First-principles data

- substitutional N on the O site near the a-SiO2/a-InGaZnO4 interface, model 2, 3.5 Å into the amorphous InGaZnO4 from interface 1: HSE (remark: one site in one model; one charge is only metastable; the defect moves or rebonds away from this site; includes a wider rearrangement of the stack; an unsure charge correction; this method missed its lab check) E(+6/+5) − EV, with EV of amorphous InGaZnO4 -1.66 eV
- Zn_Al near the a-Al2O3/a-InGaZnO4 interface, 0.9 Å into the amorphous Al2O3 from interface 1, at a site bonded to 4 O: HISS (remark: one site in one model; includes a wider rearrangement of the stack; involves a charge at which the stack's own anions bond to each other; not converged with the cell's size; the same calculation in HSE06 missed its lab check) E(+1/-1) − EV, with EV of amorphous InGaZnO4 1.59 eV
- Ga_Hf near the a-HfO2/a-InGaZnO4 interface, 0.6 Å into the amorphous HfO2 from interface 2, at a site bonded to 8 O: HSE (remark: one site in one model; involves a charge at which the stack's own anions bond to each other; this method missed its lab check) E(+1/-1) − EV, with EV of amorphous InGaZnO4 1.58 eV, E_CBM(a-InGaZnO4) − ε(+1/-1) 1.04 eV, E(+1/-1) − EV, with EV of amorphous HfO2 1.07 eV, E_CBM(a-HfO2) − ε(+1/-1) 4.49 eV